Compound	Space group	Case	Functional	Remark	Result
Al6C3SeS2 (10-10) surface	No. 157	thickness t = 10.4 Å	HSEsol	-	calculated band gap 2.3 eV
WCu5	No. 182	-	DFT-PBEsol	-	bulk modulus B 192 GPa
Li2HOI (001) surface	No. 62	thickness t = 6.5 Å	DFT-r2SCAN	-	ionization potential (IP) 6.2 eV
C40 TaSi2	P6222	(0001) surface, 11.0 Å film	DFT-PBE	-	surface formation energy 2.4 J m⁻²
hexagonal Na3Sb (0001) surface	No. 194	thickness t = 14.2 Å	DFT-r2SCAN	doubtful: it includes the strain energy of another functional's geometry	surface formation energy 0.3 J m⁻²
HfCl4	P2/c	-	HSEsol	-	calculated band gap 5.1 eV
Ti2InN	P63/mmc	neutral N vacancy, 32-atom cell	DFT (LDA)	-	average nearest-neighbor outward relaxation at the defect site 0.042 angstrom; displacement d_max of the most displaced host atom 0.050 angstrom
InAl3Sb4	No. 38	Sb_Al (q = 0) center (site 2 of 2), 32-site supercell	HSE06@PBE	-	calculated largest energy gap near the Fermi level 0.364 eV; calculated HOMO-LUMO gap 0.364 eV
AlBN2	No. 156	-	PET-OMat-S (machine-learned potential)	-	E_form -1.0 eV/atom
Pd	No. 225	H_i (q = 0) center, 27-site supercell	DFT-r2SCAN	doubtful	average DOS within approximately ±0.4 eV of the Fermi level 1.410 states/eV per atom
SrCdF4	No. 123	-	DFT-PBEsol	-	average electron effective mass 0.49 m₀
Cs2PO3F	No. 62	-	DFT-r2SCAN	-	average electron effective mass 0.45 m₀